We ran HSE06 (relaxed in HSE06) on an O vacancy holding one H in amorphous In-Si-Zn oxide (In:Si:Zn = 3:1:2) (remark: a learned potential made the glass; not checked against measurements; the RPA puts such levels lower in energy; some of its traps are shallow in r2SCAN, and may ionise in a larger cell; at some sites another trap is over 1 eV lower) and found that its σ[ε(+1/-1)], site-to-site is 0.22 eV and its standard deviation over sites of the transition level ε(+1/-1), including any exothermic hop at each charge is 0.20 eV.

When oxygen vacancy in amorphous indium–tin–zinc oxide (In:Sn:Zn atomic ratio 3:1:2) is calculated with DD-PBE0 (remark: a learned potential made the glass; not checked against measurements; some of its traps are shallow in r2SCAN, and may ionise in a larger cell; leaves out sites that trap nothing; at some sites another trap is over 1 eV lower), the σ[ε(+2/0)], site-to-site is 0.25 eV, the standard deviation over sites of the transition level ε(+2/0), including any exothermic hop at each charge is 0.28 eV and the site-to-site spread (SD) of the +2/0 CTL, both charge states held at one site is 0.24 eV.

We ran HSE06 on H at an interstitial site in amorphous In-Ga-Zn oxide (In:Ga:Zn = 5:1:3 at. ratio) (remark: a learned potential made the glass; not checked against measurements; the RPA puts such levels lower in energy; some of its traps are shallow in r2SCAN, and may ionise in a larger cell) and found that its σ[ε(+1/-1)], site-to-site is 0.17 eV.

When one H sitting in an O vacancy of amorphous In-Hf oxide having In:Hf = 5:1 is calculated with r2SCAN (remark: a learned potential made the glass; not checked against measurements; the RPA puts such levels lower in energy; leaves out sites that trap nothing; some of its traps are shallow in r2SCAN, and may ionise in a larger cell), the σ[ε(+1/-1)], site-to-site is 0.26 eV and the standard deviation over sites of the transition level ε(+1/-1), including any exothermic hop at each charge is 0.38 eV.